{"formula": "orthorhombic gold(I) sulfide", "sg": "Pbcm, orthorhombic", "case": "carriers: holes", "xc": "a model fitted to full electron-phonon transport (PBEsol, on bands fitted to HSE06's, with spin-orbit coupling)", "optimal orientation-averaged p-type S²σ from a model fitted to full e-ph matrix elements [μW/(cm K²)]": 19}
{"formula": "rhombohedral ordered GaSe0.75S0.25", "sg": "R3m, rhombohedral", "xc": "r2SCAN+rVV10", "atomic volume [A^3/atom]": 23.8}
{"formula": "LiNbO2F2", "sg": "I-4m2", "xc": "r2SCAN+rVV10", "heat of formation [eV/atom]": -3.10}
{"formula": "tetragonal SrAuSn3", "sg": "P4/nmm, tetragonal", "xc": "GGA-PBEsol", "magnetic moment [μB/atom]": 0.00}
{"formula": "Y2MgCBr4", "sg": "R-3m", "xc": "HSE", "theoretical minimum direct band gap [eV]": 1.71}
{"formula": "orthorhombic sodium thioarsenate", "sg": "Pmn2_1, orthorhombic", "xc": "r²SCAN", "remark": "without LO-TO splitting", "highest Γ-point phonon frequency [1/cm]": 421}
{"formula": "trigonal HgCd2Br6", "sg": "P-31m, trigonal", "xc": "an independent-particle absorption spectrum (r2SCAN+rVV10, shifted to HSE06's gap)", "Δn(589 nm)": 0.028, "589 nm refractive index": 2.15, "theoretical offset of the absorption edge above Eg [eV]": 0.40}
{"formula": "cubic ErSc3O6", "sg": "Ia-3, cubic", "xc": "r²SCAN", "high-frequency relative permittivity": 4.15, "lowest optical phonon frequency at Γ [1/cm]": 82, "highest Γ-point phonon frequency including LO–TO splitting [1/cm]": 701, "mean infrared-active phonon frequency [1/cm]": 279}
{"formula": "hexagonal Ca5CuBi3", "sg": "P6_3/mcm, hexagonal", "xc": "r2SCAN+rVV10", "magnetic moment [μB/atom]": 0.00}
{"formula": "trigonal InSbTe", "sg": "P3m1, trigonal", "case": "wavelength: 532, thickness: 10", "xc": "GGA-PBE", "C*": 0.00, "flat-surface absorptance averaged over the solar spectrum [%]": 17, "T_vis (10 nm film) [%]": 22, "energy width of the hyperbolic regime [eV]": 0.00}
{"formula": "hexagonal NaPbF3", "sg": "P6_3, hexagonal", "xc": "r²SCAN", "remark": "without LO-TO splitting", "highest Γ-point phonon frequency [1/cm]": 380}
{"formula": "monoclinic ZnSb2F8", "sg": "C2/m, monoclinic", "xc": "HSE06+D3", "theoretical minimum direct band gap [eV]": 5.83, "theoretical density [g/cc]": 4.83, "decomposition energy (negative if stable) [meV/atom]": 31}